At the DFT (r2SCAN) level, bismuth orthoborate [P2_13] shows a shear modulus μ of 3 GPa and a modulus of elasticity of 3 GPa.
At the DFT (r2SCAN) level, Zn2GaO2N [Cmc2_1] shows a volume per atom of 11.7 Å³/atom.
At the DFT (r2SCAN) level, Mo3ZnSi5 [P3_221] shows a magnetic moment per atom of 0.00 μ_B/atom.
At the DFT (r2SCAN) level, LuY4Co4Al3 [Pmc2_1] shows a formation energy from the elements of -0.23 eV per atom.
At the DFT (r2SCAN) level, TaIr7(110) surface [Fm-3m] shows a surface energy γ of 3.11 J/m^2.
According to r²SCAN+rVV10, Ca2InThTe4(105) surface [I4/mmm] (remark: perhaps lowered by a distortion) has a surface energy γ of 0.58 J/m^2.
According to r²SCAN+rVV10, the (02-21) surface of Li3Sr2Bi [R-3m] has an E_vac − EF of 2.91 eV.
According to DFT (r2SCAN), PbHf3O8 [P2] has a formation energy from the elements of -3.06 eV per atom.
At the DFT (r2SCAN) level, BaSrTi2Si2O10 [Pc] shows a magnetic moment per atom of 0.00 μ_B/atom.
According to DFT (r2SCAN), Zr4W3Mo3Re2 [P-6m2] has a shear modulus μ of 69 GPa and a modulus of elasticity of 189 GPa.
At the DFT (r2SCAN) level, Hf2NbCo3 [R-3m] shows a shear modulus μ of 60 GPa and a modulus of elasticity of 158 GPa.
According to hybrid DFT (HSE06), Ni5Ta4O15 [P-3] has a formation energy from the elements of -2.34 eV per atom.
According to DFT (r2SCAN), Cs8Hf2Zr2Ti11GeO35Te [P1] has a formation energy from the elements of -3.04 eV per atom.
At the r²SCAN+rVV10 level, BaMn2Bi2 [I4/mmm] (elements: metals) (remark: another defect is cheaper) shows a formation energy of the most stable exchange antisite pair of 3.79 eV.
According to DFT (r2SCAN), Lu3Bi5O12(111) surface [I-43m] has a surface energy γ of 0.82 J/m^2.
At the DFT (r2SCAN) level, MnCo6Al5 [Cmmm] shows a Fermi velocity (RMS average) of 3.14 10⁵ m/s, an a-axis plasma energy ħω_p of 3.88 eV, a plasma frequency for light polarized along b of 2.76 eV and a plasma frequency ωp along c of 1.72 eV.
At the hybrid DFT (HSE06) level, PrClF2 [P-3m1] (remark: 4f levels left out) shows a calculated Eg^dir of 7.07 eV.
At the DFT (r2SCAN) level, a H interstitial defect in Nd3Au3Sb4 [I-43d] (remark: 4f moments left out) shows a binding energy for single-H insertion of -1.21 eV, a volume change on inserting one H atom of 6.3 Å3 and a total magnetic moment of the cell with one extra H atom relative to the pristine cell of 0.00 μ_B.
According to hybrid DFT (HSE06), Ca2GaSb(BO3)4 [P-1] has a calculated band gap Eg of 5.36 eV.
According to r²SCAN+rVV10, Ca3Zn2As2Se2 [R-3m] has a K0 of 61 GPa.
According to DFT (r2SCAN), a neutral Ga vacancy in Li4GaAl3O8 [C2] (under gallium-rich conditions) has a formation energy of 10.35 eV.
According to DFT (r2SCAN), SnNbO4 [Cm] has a shear modulus μ of 61 GPa and a modulus of elasticity of 161 GPa.
At the r²SCAN+rVV10 level, Pb2SeS [Amm2] shows a ρ_calc of 8.04 g/cm^3 and an E_coh per atom of 3.63 eV per atom.
At the r²SCAN+rVV10 level, tungsten(IV) fluoride [Immm] shows a formation energy from the elements of -2.56 eV per atom.